First-principles data

Task: estimate the r²SCAN molecular dynamics result for one impact of a neutral 50 eV Ar atom on (100)-oriented silicon with 13.5 × 10¹⁴ fluorine atoms/cm² added to its bare p(2×2) asymmetric-dimer surface (angle of incidence 30° (normal = 0°), 1.53 Å from F 1.0 Å above the top and 1.74 Å from F 0.9 Å above the top, 0 K, depth below the topmost host atom, negative for positions above it) (remark: one trajectory, not a mean).
Answer: projectile's kinetic energy 27 fs into the simulation 35.85 eV, projectile's kinetic energy 32.3 fs into the simulation 21.72 eV, projectile's kinetic energy 36.2 fs into the simulation 11.30 eV, projectile's kinetic energy 74.3 fs into the simulation 1.68 eV, projectile's kinetic energy 226.9 fs into the simulation 0.63 eV and projectile's kinetic energy 319.3 fs into the simulation 0.91 eV